Relaxed structures from a DFT study of OH adsorbed on bare InAs(110)

They can include metastable forms and reference structures, such as a clean host or a free molecule. Learned potentials proposed many of the starting structures, and made any amorphous part.

A slab (As30HIn30O, net moment 1 μB), relaxed in r2SCAN+rVV10 with the first 24 atoms held:
62
Lattice="12.9027 0 0 0 12.1648 0 0 0 26" pbc="T T F"
As 2.15 1.718 5.001
As 6.451 1.719 5
As 10.752 1.718 5.001
As 2.151 7.801 5
As 6.451 7.801 5
As 10.752 7.801 5
In 0 0.429 5.724
In 4.301 0.43 5.723
In 8.601 0.43 5.723
In 0 6.512 5.723
In 4.301 6.512 5.723
In 8.602 6.512 5.723
In 2.15 3.001 7.326
In 6.451 3 7.326
In 10.753 3.001 7.326
In 2.151 9.083 7.326
In 6.451 9.083 7.326
In 10.752 9.083 7.326
As 0 4.536 7.421
As 4.301 4.535 7.42
As 8.602 4.535 7.42
As 0 10.617 7.421
As 4.301 10.618 7.421
As 8.602 10.618 7.421
As 6.446 1.529 9.535
As 10.759 1.521 9.544
In 4.26 6.093 9.542
In 8.644 6.102 9.543
As 6.45 7.594 9.528
As 2.151 1.553 9.578
In 0 6.033 9.611
As 2.124 7.638 9.566
As 10.781 7.656 9.584
In 0.018 12.153 9.567
In 4.283 12.152 9.577
In 8.6 12.159 9.578
In 6.454 3.075 11.677
As 4.264 4.541 11.659
As 8.639 4.549 11.664
In 6.426 9.065 11.727
As 0.022 10.598 11.703
As 8.573 10.636 11.734
As 4.328 10.668 11.732
In 10.732 2.948 11.783
As 0.019 4.45 11.768
In 2.202 9.1 11.799
In 10.746 9.103 11.84
In 2.196 2.903 11.888
In 0.01 6.497 13.392
In 4.288 6.488 13.375
In 8.618 6.505 13.375
In 0.164 0.344 13.474
In 7.905 0.146 13.654
In 4.575 0.29 13.689
As 10.595 1.207 13.807
As 6.388 2.167 14.095
As 2.158 7.793 14.116
As 6.449 7.768 14.061
As 10.761 7.782 14.138
As 2.278 1.612 14.229
O 6.241 11.257 14.636
H 6.212 10.287 14.694

A slab (As30HIn30O, net moment 1 μB), relaxed in r2SCAN+rVV10 with the first 24 atoms held:
62
Lattice="12.9027 0 0 0 12.1648 0 0 0 26" pbc="T T F"
As 2.15 1.718 5.001
As 6.451 1.719 5
As 10.752 1.718 5.001
As 2.151 7.801 5
As 6.451 7.801 5
As 10.752 7.801 5
In 0 0.429 5.724
In 4.301 0.43 5.723
In 8.601 0.43 5.723
In 0 6.512 5.723
In 4.301 6.512 5.723
In 8.602 6.512 5.723
In 2.15 3.001 7.326
In 6.451 3 7.326
In 10.753 3.001 7.326
In 2.151 9.083 7.326
In 6.451 9.083 7.326
In 10.752 9.083 7.326
As 0 4.536 7.421
As 4.301 4.535 7.42
As 8.602 4.535 7.42
As 0 10.617 7.421
As 4.301 10.618 7.421
As 8.602 10.618 7.421
As 2.151 1.525 9.53
In 4.318 0 9.568
As 6.458 1.548 9.561
As 10.749 1.549 9.567
In 0.002 6.079 9.57
In 4.311 6.078 9.569
In 8.598 6.062 9.573
As 2.155 7.629 9.566
As 6.459 7.631 9.562
As 10.744 7.618 9.556
In 8.6 12.153 9.575
In 12.891 12.16 9.559
In 2.174 3.027 11.714
As 0.009 4.537 11.723
As 4.325 4.538 11.722
As 8.576 4.513 11.71
As 8.587 10.626 11.731
As 12.893 10.573 11.672
As 4.298 10.668 11.707
In 6.433 2.937 11.831
In 10.747 3.016 11.794
In 2.193 9.091 11.8
In 6.42 9.09 11.796
In 10.721 9.066 11.788
In 8.601 0.433 13.446
In 12.761 0.362 13.375
In 0.005 6.537 13.402
In 4.323 6.528 13.413
In 8.59 6.504 13.39
As 2.243 1.339 13.739
In 4.633 12.14 13.891
As 10.743 1.75 14.148
As 2.164 7.811 14.125
As 6.465 7.822 14.132
As 10.742 7.796 14.117
As 6.504 1.761 14.186
H 3.885 10.179 15.318
O 4.519 10.89 15.463
